Computed values

PtTe [P63/mmc] (lattice parameters set to MgTe values) was studied in SCAN, where its calculated energy band gap equals 0.00 eV. In experiments on unstrained PtTe (orthorhombic), the band gap is 0 eV (a metal, no gap). cadmium hafnate [I4/mcm] was studied in DFT-HSE06, where its calculated energy band gap equals 2.62 eV. Au9CuAg2 [Cmmm] was studied in HISS, where its calculated energy band gap equals 0.00 eV. Within DFT-HSE06, Cr2GeN [P63/mmc] (on the lattice of Ti2GeN) is found to have a calculated energy band gap of 0.00 eV. Ti4MnAu3 [P4/mmm] was studied in DFT-HSE06, where its calculated energy band gap equals 0.00 eV. B3P2As [Pmm2] (under 16 GPa pressure) was studied in DFT-PBEsol, where its calculated energy band gap equals 0.88 eV. Within rev-vdW-DF2, 3R-tantalum disulfide (+0.5% axial strain in the [1-100] direction) is found to have a calculated energy band gap of 0.00 eV. YPd5Al4 [P4/mmm] (+0.75% axial strain in the [100] direction) was studied in DFT-PBEsol, where its calculated energy band gap equals 0.00 eV.